Computed values

NbMoCSi (Pmn21) | r²SCAN | mean density of states in a window of roughly ±0.4 eV centred on E_F: 0.529 states/eV per atom | energy relative to the P3m1 ordering with 14% unlike pairs: -6.469 meV per atom
hexagonal SnC (P63mc) | GGA-PBEsol | calculated band gap E_g: 0.82 eV
LaYSc2O6 (P-3m1), +1.5% biaxial strain in the (0001) plane | LDA | (0001) out-of-plane strain: -1.630 %
monoclinic InGaAlN3 (Cm) | GGA-PBE | compression modulus: 157 GPa
triclinic Ta2NbWSe8 (P-1) | PET-MAD-S 1.6 (machine-learned potential) | lowest zone-center optical phonon frequency (negative if imaginary): -111.3 cm-1
rhombohedral Zn2SnSiO6 (R3), biaxial ε_∥ = +0.8%, (0001) plane | GGA-PBEsol | direction-averaged hole mass m_h (harmonic mean): 2.268 m_e | E(ε) − E(0): 1.568 meV per atom | mean in-plane normal stress in the tension-positive convention: 3.380 GPa
monoclinic WMoSe4 (Pm) | PBE+D3(BJ) | average nearest-neighbor distance at the 3-coordinate Se site: 2.566 Å
HfTi3VN5 (Cm) | GGA-PBE | heat of formation: -1.59 eV per atom
monoclinic Mn2PBr (Cm), -1% axial strain in the [100] direction | r²SCAN | magnetic moment: 0.00 Bohr magnetons per atom
PdCo (R-3m), -2.25% biaxial strain in the (0001) plane, other dimensions held | GGA-PBEsol (remark: not the ground state) | mean density of states in a window of roughly ±0.4 eV centred on E_F: 1.500 states/eV per atom | maximum local spin moment: 1.773 μB | E(ε) − E(0): 21.78 meV per atom | mean in-plane normal stress in the tension-positive convention: -12.92 GPa; vs measured: unstrained PdCo (phase not stated): ordered moment 2 μB (for Co, neutron diffraction)
RuMnCoSi (F-43m) | GGA-PBEsol | theoretical density: 8.611 g/cc | ⟨d_NN⟩: 2.478 Å | lattice parameter along the a axis: 5.723 Å | average nearest-neighbor distance at the 8-coordinate Mn site: 2.478 Å
cubic PbTiO3 (Pm-3m), lattice fixed to that of PbHfO3 | GW (G0W0@PBE) | calculated lowest direct bandgap: 2.781 eV
tetragonal SrTi2GeO6 (P4/mmm) | HSE06 | calculated lowest direct bandgap: 3.648 eV
orthorhombic CdInGaO4 (Imma) | HSE06@PBE | calculated lowest direct bandgap: 2.417 eV
orthorhombic BaNi5Sb3 (Cmcm) | GGA-PBE | magnetic moment: 0.00 Bohr magnetons per atom
tetragonal Sr2HfZrO6 (P4/mmm), at a pressure of 6 GPa | PBE0@PBE | calculated lowest direct bandgap: 6.415 eV